Calculated properties

Within r2SCAN+rVV10, Tl(OH)F₂·H₂O(010) [Cm] is found to have a surface energy per unit area of 0.5 J m⁻².
Within r2SCAN, intermetallic Au₃Zn₂Al [P3̄m1] is found to have a magnetic moment per atom of 0.0 Bohr magnetons per atom.
Within r2SCAN, Nb₂₂Se₅S₆ [C2/m] is found to have a density ρ of 7.29 g/cc, a ΔE vs. competing phases of 48 meV atom⁻¹, a crystal binding energy relative to isolated atoms of 5.88 eV per atom and a total DOS at the Fermi energy of 0.49 per eV per atom.
ordered Cd₀.₈Zn₀.₂Te [R3m] was studied in r2SCAN+rVV10, where its hydrogenic donor ionization energy ED equals 12.4 meV, its donor Bohr radius equals 54.8 angstrom and its static dielectric constant for point-charge screening equals 10.6.
Within the study of a defect (r2SCAN+rVV10, against HSE06's band edges), Ca on Sm's site in Sm3YPt4O14 [R-3m] is found to have an E_form (mid-gap Fermi level, growth conditions favoring the defect) of -0.15 eV.
La2TeS2 [Pnma] was studied in HSE06+D3, where its formation enthalpy equals -2.3 eV per atom.
Within DD-RSH-CAM, Ge₆AsN₇ [P31c] is found to have a calculated DD-RSH-CAM band gap of 3.10 eV.
Within r2SCAN+rVV10, ordered MgGa₀.₅Al₀.₅AsTe [Pm] is found to have a bulk modulus of 53 GPa.
RaSi₂S₅ [I4̄2d] was studied in r2SCAN, where its density ρ equals 3.49 g/cc, its ΔE vs. competing phases equals -35 meV atom⁻¹ and its crystal binding energy relative to isolated atoms equals 4.47 eV per atom.
Ti₆TlO₄N₄ [Pmmn] was studied in r2SCAN, where its density ρ equals 5.69 g/cc, its ΔE vs. competing phases equals 67 meV atom⁻¹, its crystal binding energy relative to isolated atoms equals 6.35 eV per atom and its total DOS at the Fermi energy equals 0.44 per eV per atom.
The (001) surface of Nb2Ni8TlBi2 [I4/mmm] (no spin) was studied in r2SCAN, where its surface energy per unit area equals 0.2 J m⁻².
intermetallic VW [Cmmm] was studied in r2SCAN, where its formation enthalpy equals -0.1 eV per atom.
Within r2SCAN, LiAlC (lithium aluminum carbide) [R3̄m] is found to have a calculated lowest direct bandgap of 2.12 eV.
Within G0W0@r2SCAN (with r2SCAN's spin-orbit coupling added), Cd(OH)F (cadmium hydroxyfluoride) [P3̄m1] is found to have a calculated spin-orbit-corrected G0W0 minimum direct gap of 4.88 eV and a calculated G0W0+SOC direct–fundamental gap difference of 0.00 eV.
Within HSE06, CrV₃O₉ (chromium vanadium oxide) [C2/c] is found to have a calculated VBM–CBM gap of 3.1 eV.
Within r2SCANh, Ta₇Li₄PoO₂₂ [P1] is found to have a calculated band gap including spin-orbit coupling of 1.53 eV, a density ρ of 7.41 g/cc and a ΔE vs. competing phases of 59 meV atom⁻¹.